Computed values

At the r2SCAN on HSE06 geometries level, Ge_Ga–N_i in hexagonal gallium nitride (charge +1, spin 1/2, about C1 symmetry, nucleus: N with 4 Ga at 1.93 to 1.96 Å, 2.82 Å from the atom with the most spin) (remark: in a test radical the isotropic part was over 25% off the all-electron value) shows an isotropic ¹⁴N hyperfine coupling a of 9.48 MHz and an axial ¹⁴N hyperfine coupling b (A∥ = a + 2b) of 2.24 MHz.